DFT (r2SCAN) run on Co24Pt5 (I-43m), interstitial Fe (remark: with one Co atom pushed out of its site) finished: volume occupied by a single inserted Fe atom = 17.5 Å^3
DFT (r2SCAN) run on 3R-CuO2Y, interstitial Fe (remark: with one Cu atom pushed out of its site) finished: volume occupied by a single inserted Fe atom = 2.3 Å^3
DFT (r2SCAN) run on Al6MgO10 (Cm), interstitial Fe finished: volume occupied by a single inserted Fe atom = 13.3 Å^3, change in total cell magnetisation on addition of one iron atom = 3.01 Bohr magnetons
r²SCAN+rVV10 run on As3Mg2PSn2 (C2), interstitial Fe finished: volume occupied by a single inserted Fe atom = 17.9 Å^3, change in total cell magnetisation on addition of one iron atom = 2.13 Bohr magnetons
r²SCAN+rVV10 run on BeHg3Se4 (I-42m), interstitial Fe finished: volume occupied by a single inserted Fe atom = 22.0 Å^3, change in total cell magnetisation on addition of one iron atom = 3.13 Bohr magnetons
DFT (r2SCAN) run on ZrNi2Si2 (I4/mmm), interstitial Fe (remark: with one Ni atom pushed out of its site) finished: volume occupied by a single inserted Fe atom = 15.9 Å^3
DFT (r2SCAN) run on N6Sc5Ta (C2/m), interstitial Fe finished: volume occupied by a single inserted Fe atom = 19.2 Å^3, change in total cell magnetisation on addition of one iron atom = 0.80 Bohr magnetons
r²SCAN+rVV10 run on Na2CdGe2Se6 (Cc), interstitial Fe finished: volume occupied by a single inserted Fe atom = 9.4 Å^3, change in total cell magnetisation on addition of one iron atom = 4 Bohr magnetons
r²SCAN+rVV10 run on Cd4S3Se (Pmn21), interstitial Fe finished: volume occupied by a single inserted Fe atom = 16.0 Å^3, change in total cell magnetisation on addition of one iron atom = 3.24 Bohr magnetons